DFT results

Within HSE06 on r2SCAN geometries, an O atom (bonded to 1 In, 2 Ga and 1 Zn; to 1 In and 2 Ga without the defect; 4.00 Å from the defect) at an O vacancy holding two H (charge 0; as two H on metals; the missing O was bonded to 3 Ga; nearest metals Ga at 1.6 Å, Ga at 2.1 Å, Ga at 2.8 Å, Ga at 2.9 Å and Zn at 3.3 Å) in amorphous InGaZnO4 generated with a cooling rate of 3 K/ps (remark: such values missed their lab check; a learned potential made the glass; includes a lasting rearrangement of the glass) is found to have a quadrupole coupling C_Q of ¹⁷O of 3.89 MHz.